Within r2SCAN + harmonic transition-state theory, migration of the bromine interstitial in orthorhombic TiSi2 in Cmcm, orthorhombic (at rest Br takes a site of Si and pushes that atom out, in the fastest direction, along [001], under 1 bar each of HBr and H2, as if the solution stayed dilute and no compound formed) (remark: not checked against measurements; the lowest interstitial has a host atom off its site, which may take a high barrier to reach; the small cell strains the saddle, raising its energy; one hop wasn't confirmed by a DFT saddle, so a barrier may be higher; a lower path may have been missed; reaching this path from the most stable site may cost more) is found to have a log₁₀ of the permeability Φ (atoms m⁻¹ s⁻¹) at 100 °C of -111.1, a log₁₀ of the permeability Φ (atoms m⁻¹ s⁻¹) at 400 °C of -54.0 and a log₁₀ of the permeability Φ (atoms m⁻¹ s⁻¹) at 800 °C of -27.4.